compound	method	remark	shortest adatom–Ir bond length at the global-minimum site [angstrom]	height above the topmost atom of the clean surface at the most stable adsorption site [angstrom]	Bader partial charge at the energetically preferred site [e]	abs(ms) of the adatom from Hirshfeld partitioning, lowest-energy adsorption site [μ_B]	ΔE(hcp − fcc) [eV]
individual Ti adatom on Ir(111) at +3% (tensile) in-plane biaxial strain	r2SCAN+rVV10	the program warned about an electronic state	2.37	1.66	1.35	0.00	-0.335